| compound | space group | case | theory | result |
|---|---|---|---|---|
| Ag1 Al1 Mo3 Nb3 | R3 | Re at the Mo position, 16.7% Re-doped | r²SCAN | lattice constant a 7.204 Å; lattice constant c 8.775 Å; mean distance from the doped site to its 14 nearest neighbours 2.940 Å; change in volume per atom -0.716 % |
| FeCo3PtNi3 | R-3m | - | GGA-PBEsol | lattice constant a 5.023 Å; lattice constant c 12.30 Å |